Computed values

1. HgZnSe2 [Pna21]: DFT (r2SCAN) atomic volume 25.9 Å^3/atom
2. Al2CS [I-42d]: DFT (PBEsol) atomic volume 15.2 Å^3/atom